Calculated properties

Crystal  System  Method  Remark  E_seg at the most stable site vs. the same site type in bulk RuAl (negative if bound) [eV]
aluminum incorporated on ruthenium sites at the Σ9 symmetric tilt GB (plane (221), rotation axis [1-10]) in CsCl-type RuAl  solute coverage of 1.25 nm⁻²  r²SCAN  not checked against measurements  -0.70